Simulation summary

Within HSE06 on r²SCAN geometries, a Ga atom (neighbours O at 1.83, 1.84 and 1.86 Å; H at 1.63 Å; nearest metal Zn at 3.10 Å; 1.63 Å from the defect) at an O vacancy holding one H (charge -1; as H on metal; the missing O was bonded to 1 In, 1 Ga and 1 Zn; nearest metals Zn at 1.6 Å, Ga at 2.1 Å, In at 2.7 Å, In at 3.6 Å and In at 3.7 Å) in low-density non-crystalline InGaZnO<sub>4</sub> (mass density 5.24 g/cm³) (remark: such values missed their lab check; a learned potential made the glass; metals trap two of the electrons, and in HSE06 such forms are almost never as stable as charge +1; includes a lasting rearrangement of the glass) is found to have a quadrupole coupling C_Q of ⁷¹Ga of 9.3 MHz and a field-gradient asymmetry η of 0.73.